DFT results

Q: What does PBE give for YAs in I4/mmm, No. 139?
A: The N(E) within ~0.4 eV of E$_F$ is 0.126 states/eV per atom, the direction-averaged Drude plasma frequency is 2.249 eV, the Drude plasma frequency for light polarized in the basal plane is 2.237 eV, the ħω_p,c is 2.273 eV, the orientationally averaged ρλ figure of merit is 67.47 10⁻¹⁶ Ω m² and the basal-plane ρλ is 68.05 10⁻¹⁶ Ω m².